Calculated properties

Formula & System & Method & Remark & q$_{Bader}$(molecule) [e] & max. bond length (molecule) [angstrom] & Δr$_{max}$ of the host atoms [angstrom] & Energy cost of deforming the glass [eV] \\
\hline
SiO$_{2}$ with an amorphous structure & one NH3 molecule, at one cell's lowest site, centred 2.48 Å from the nearest atom of the undisturbed glass, closest contact N to Si 2.03 Å, at rest & r2SCAN+rVV10 & a learned potential made the glass & 0.07 & 1.023 & 0.46 & 1.17 \\